1. CaV0.625Zr0.375O3 (Pnma), random alloy: r2SCAN+U V/N 11.6 Å3/atom
2. Zn4SeS3 (P-43m), neutral S vacancy, S-rich: DFT (r2SCAN) formation energy 4.08 eV